We ran RPBE on H at the asymmetric 60° grain boundary (-9 3 4)/(-5 -1 20) in C11b MoSi2 (lowest-energy structure located, 3.32 solutes per nm²) (remark: not checked against measurements; the solute changed the boundary's structure) and found that its ⟨E_seg⟩ per solute atom (from its most stable bulk MoSi2 site, negative if bound) is -1.10 eV.